At the BEEF-vdW on rescaled rev-vdW-DF2 geometries level, Sc in place of one Al atom 1.1 Å below the Al-terminated Al3Ta(110) surface (remark: the same calculation in rev-vdW-DF2 missed its lab check on pure metals) shows a ΔE_sub (Sc from Sc(s), Al to Al(s)) of 0.54 eV and an impurity segregation energy, E(this site) − E(same site type 4.0 Å deep) of -0.14 eV.
At the RPBE on rescaled rev-vdW-DF2 geometries level, substitutional Pd on the Si site 0.5 Å below the Si/Ti-terminated C54-TiSi2(131) surface (axes a < b < c) (remark: the same calculation in rev-vdW-DF2 missed its lab check on pure metals) shows a ΔE_sub (Pd from Pd(s), Si to Si(s)) of -0.22 eV and an impurity segregation energy, E(this site) − E(same site type 4.6 Å deep) of -1.32 eV.
At the BEEF-vdW on rescaled rev-vdW-DF2 geometries level, H in place of one Si atom 3.4 Å below the Si/Ti-terminated TiSi(210) surface (axes b < c < a, H sits at the side of the vacancy, whose formation is included) (remark: the same calculation in rev-vdW-DF2 missed its lab check on pure metals) shows a ΔE_sub for H replacing Si, gas-phase ½ H2 and solid Si references of 1.94 eV and an impurity segregation energy, E(this site) − E(same site type 5.0 Å deep) of -0.06 eV.
At the r2SCAN+rVV10 on rescaled rev-vdW-DF2 geometries level, niobium replacing one host atom in the outermost plane of the palladium (100) surface (remark: the same calculation in rev-vdW-DF2 missed its lab check on pure metals) shows a ΔE_sub (Nb from Nb(s), Pd to Pd(s)) of -1.96 eV and an impurity segregation energy, E(this site) − E(same site type 3.9 Å deep) of 1.02 eV.
At the BEEF-vdW on rescaled rev-vdW-DF2 geometries level, the Ti5Si3(0001) slab with one S atom substituted at the Ti site 1.1 Å below its Si/Ti-terminated surface (S relaxes off the site) (remark: the same calculation in rev-vdW-DF2 missed its lab check on pure metals; metastable, as the impurity lies over 1 eV lower away from the site) shows an E_f(S_Ti) referenced to H2S(g) − H2(g) and solid Ti of 2.62 eV and an impurity segregation energy, E(this site) − E(same site type 3.8 Å deep) of -0.02 eV.
At the BEEF-vdW on rescaled rev-vdW-DF2 geometries level, a single iridium atom substituted into the rhodium lattice 3.7 Å beneath the (100) face (remark: the same calculation in rev-vdW-DF2 missed its lab check on pure metals) shows a ΔE_sub (Ir from Ir(s), Rh to Rh(s)) of -0.04 eV.
At the RPBE on r2SCAN geometries level, amorphous Ta40W35Si25 with one Ta atom replaced by Pt (mean over sites) (remark: not checked against measurements; a learned potential made the glass; only 2 sites gave a value) shows a formation energy of the substitutional atom, bulk Pt and Ta references of -0.19 eV.
At the r2SCAN+rVV10 on rescaled rev-vdW-DF2 geometries level, Mg in place of one Al atom in the top plane of the Al-terminated NiAl(100) surface (remark: the same calculation in rev-vdW-DF2 missed its lab check on pure metals; the clean slab may be magnetic) shows a ΔE_sub (Mg from Mg(s), Al to Al(s)) of -0.30 eV.